| Compound | Symmetry | Functional | Remark | ΔHf [eV/atom] |
|---|---|---|---|---|
| SnGeBi₄Se₈ | #160 | AM05 | doubtful: it includes the strain energy of another functional's geometry | -0.28 |
| Al₅NP₂As₂ | #160 | r²SCAN | - | -0.63 |
| Sn₂InAg₄Sb | #139 | PET-OMat-S (machine-learned potential) | - | 0.16 |
| PtSnS₄ | #115 | GGA-PBEsol | - | -0.46 |
| CoTlF₃ | #123 | r²SCAN | - | -2.07 |
| SnAu₂Sb | #187 | PET-OMat-S (machine-learned potential) | - | -0.13 |
| CdZnCe | #189 | MACE-MPA-0 (machine-learned potential) | - | -0.23 |
| rhombohedral BiBaO₃ | - | HSE06 | - | -1.84 |
| Ga₂ZnCuAu₄ | #123 | HSE06 | doubtful: it includes the strain energy of another functional's geometry | -0.15 |
| Mg2Lu3In | Cmmm | GGA-PBEsol | - | -0.20 |
| Mg₂SSe | #141 | PET-OMat-S (machine-learned potential) | - | -1.32 |
| Nb₂SSe₃ | #156 | r²SCAN+D3(BJ) | - | -1.05 |
| Ga₂ZnCuY | #107 | PET-OMat-S (machine-learned potential) | - | -0.43 |
| Ag₂La₂CaSrSe₆ | #6 | AM05 | doubtful: it includes the strain energy of another functional's geometry | -1.59 |
| AlInScAg | #47 | RPA@r²SCAN | - | -0.29 |
| BaSn | R-3m | RPA@r²SCAN | - | -0.36 |
| SnCd₃Pb₂Te₆ | #156 | vdW-DF3-opt1 | doubtful: it includes the strain energy of another functional's geometry | -0.31 |
| Na₃CsS₂ | #115 | SevenNet-0 (machine-learned potential) | - | -0.92 |
| HfZr2Ni4Ge4 | Immm | HSE06 | - | -0.77 |
| Sn₂ZnNiU₂ | #187 | SOGGA11 | doubtful | 0.13 |
| Sc₃CP | #63 | r²SCAN | - | -1.08 |
| PbCsBr₃ | #38 | PET-OMat-S (machine-learned potential) | doubtful | -1.45 |
| Au₃Mn | #139 | optB86b-vdW | not the ground state; doubtful: it includes the strain energy of another functional's geometry | 0.00 |
| CoW₄P | #124 | optB88-vdW | - | -0.07 |
| Mg₄CdO₅ | #139 | r²SCAN | - | -2.59 |
| Co₅MgBaP₂ | #123 | optPBE-vdW | doubtful: it includes the strain energy of another functional's geometry | -0.36 |
| SnGeS2Se2 | Cm | r²SCAN+D3(BJ) | - | -0.35 |
| Li₂HPS₄ | #1 | GGA-PBEsol | - | -0.68 |
| Ba2SnSTe2Se | Immm | GGA-PBEsol | - | -1.17 |
| CuNi₂Co₇ | #156 | mBEEF | doubtful: it includes the strain energy of another functional's geometry | -0.01 |
| CrMn₂Se₄ | #111 | HSE06 | doubtful: it includes the strain energy of another functional's geometry | -0.52 |
| TiSe₂ | #194 | vdW-DF-cx | doubtful: it includes the strain energy of another functional's geometry | -1.07 |